According to r2SCAN, an In atom (bonded to 6 O; 3.78 Å from the defect) at interstitial H (charge -1; as a hydroxyl; nearest metals In at 2.6 Å, In at 2.8 Å, In at 2.8 Å, In at 2.8 Å and In at 3.2 Å) in amorphous In-Zn oxide (In:Zn = 2:1) (remark: not checked against measurements; a learned potential made the glass; it may ionize in a larger cell; metals trap two of the electrons, and in HSE06 such forms are almost never as stable as charge +1; includes a lasting rearrangement of the glass; without the cell's charged background, about 0.2 eV higher per unit of positive charge; with the core hole its sign may differ) has an initial-state contribution to the In 1s binding energy shift from the average over In atoms in the defect-free film of -0.22 eV and an initial-state indium 1s core-electron binding energy minus that of the same atom without the defect of -0.13 eV.
At the r2SCAN level, an In atom (bonded to 5 O; 3.88 Å from the defect) at an O vacancy (charge 0; the missing O was bonded to 4 In; nearest metals In at 1.7 Å, In at 2.1 Å, In at 2.1 Å, In at 2.3 Å and Ga at 3.3 Å) in amorphous multicomponent oxide with In, Ga and Zn cations in a mole ratio of 3:2:1 (remark: not checked against measurements; a learned potential made the glass; with the core hole its sign may differ) shows an initial-state contribution to the In 1s binding energy shift from the average over In atoms in the defect-free film of -0.18 eV and an initial-state indium 1s core-electron binding energy minus that of the same atom without the defect of 0.07 eV.
According to r2SCAN, an In atom (bonded to 6 O; to 5 O without the defect; 3.55 Å from the defect) at an O vacancy (charge 0; the missing O was bonded to 5 Zn; nearest metals Zn at 1.7 Å, Zn at 1.8 Å, Zn at 2.0 Å, Zn at 2.1 Å and Zn at 2.5 Å) in amorphous indium-zinc oxide (1:2 In:Zn) (remark: not checked against measurements; a learned potential made the glass; it may ionize in a larger cell; with the core hole its sign may differ) has an initial-state contribution to the In 1s binding energy shift from the average over In atoms in the defect-free film of -0.14 eV and an initial-state indium 1s core-electron binding energy minus that of the same atom without the defect of -0.37 eV.
At the r2SCAN level, an In atom (neighbours O at 2.08, 2.12, 2.16, 2.19 and 2.23 Å; nearest metal In at 3.23 Å; 3.54 Å from the defect) at an O vacancy (charge +2; the missing O was bonded to 3 In and 1 Ga; nearest metals In at 2.0 Å, In at 2.1 Å, Ga at 2.3 Å, In at 2.5 Å and Ga at 3.3 Å) in amorphous In-Ga oxide (In:Ga = 1:1) (remark: not checked against measurements; a learned potential made the glass; without the cell's charged background, about 0.2 eV higher per unit of positive charge; with the core hole its sign may differ) shows an initial-state contribution to the In 1s binding energy shift from the average over In atoms in the defect-free film of 0.59 eV and an initial-state indium 1s core-electron binding energy minus that of the same atom without the defect of 0.57 eV.
At the r2SCAN level, an In atom (bonded to 6 O; to 5 O without the defect; 3.30 Å from the defect) at an O vacancy holding one H (charge +1; as H on metal; the missing O was bonded to 4 In; nearest metals In at 2.0 Å, In at 2.3 Å, In at 2.4 Å, In at 2.5 Å and In at 3.3 Å) in amorphous In-Ga oxide (In:Ga = 2:1) (remark: not checked against measurements; a learned potential made the glass; includes a lasting rearrangement of the glass; without the cell's charged background, about 0.2 eV higher per unit of positive charge; with the core hole its sign may differ) shows an initial-state contribution to the In 1s binding energy shift from the average over In atoms in the defect-free film of -0.07 eV and an initial-state indium 1s core-electron binding energy minus that of the same atom without the defect of -0.36 eV.
At the r2SCAN level, an In atom (bonded to 6 O; 3.40 Å from the defect) at an O vacancy with one H 4.2 Å away (charge -1; as H on metal; the missing O was bonded to 1 In and 2 Ga; the metals nearest to the vacant site are Zn at 1.7 Å, In at 1.8 Å, In at 2.3 Å, In at 2.4 Å and Ga at 3.5 Å) in amorphous multicomponent oxide with In, Ga and Zn cations in a mole ratio of 4:1:1 (remark: not checked against measurements; a learned potential made the glass; metals trap two of the electrons, and in HSE06 such forms are almost never as stable as charge +1; without the cell's charged background, about 0.2 eV higher per unit of positive charge; with the core hole its sign may differ) shows an initial-state contribution to the In 1s binding energy shift from the average over In atoms in the defect-free film of -0.12 eV and an initial-state indium 1s core-electron binding energy minus that of the same atom without the defect of -0.05 eV.
At the r2SCAN level, an In atom (bonded to 5 O and 1 H; to 6 O without the defect; 2.36 Å from the defect) at an O vacancy holding two H (charge +2; as one H on metal and a hydroxyl; the missing O was bonded to 3 In and 1 Zn; nearest metals In at 2.0 Å, Zn at 2.3 Å, In at 2.4 Å, In at 2.8 Å and Zn at 2.8 Å) in amorphous multicomponent oxide with In, Ga and Zn cations in a mole ratio of 2:1:3 (remark: not checked against measurements; a learned potential made the glass; without the cell's charged background, about 0.2 eV higher per unit of positive charge; with the core hole its sign may differ) shows an initial-state contribution to the In 1s binding energy shift from the average over In atoms in the defect-free film of -0.16 eV and an initial-state indium 1s core-electron binding energy minus that of the same atom without the defect of 0.25 eV.
At the r2SCAN level, an In atom (bonded to 4 O; to 5 O without the defect; 2.48 Å from the defect) at an O vacancy (charge +2; the missing O was bonded to 1 In and 3 Zn; nearest metals Zn at 2.3 Å, Zn at 2.3 Å, Zn at 2.5 Å, In at 2.5 Å and Zn at 3.1 Å) in amorphous indium-zinc oxide (1:3 In:Zn) (remark: not checked against measurements; a learned potential made the glass; includes a lasting rearrangement of the glass; without the cell's charged background, about 0.2 eV higher per unit of positive charge; with the core hole its sign may differ) shows an initial-state contribution to the In 1s binding energy shift from the average over In atoms in the defect-free film of 0.78 eV and an initial-state indium 1s core-electron binding energy minus that of the same atom without the defect of 0.59 eV.